| Formula | Symmetry | System | Method | Calculated E$_g$ [eV] |
|---|---|---|---|---|
| CaPd$_3$ZnAl intermetallic | P2/m, monoclinic | same cell size and shape as CaNi$_3$ZnAl | PBEsol | 0.00 |
| calcium selenide (CaSe$_2$) | C2/c, monoclinic | - | r2SCAN | 0.70 |